Computed values

At the DFT (LDA) level, orthorhombic HfTi₃Si₂Ge₂ (Fmmm, no. 69) (remark: doubtful: it includes the strain energy of another functional's geometry) shows an enthalpy of mixing ΔH_mix from the Pmmm end members Ti₂SiGe and Hf₂SiGe of 19.14 meV per atom.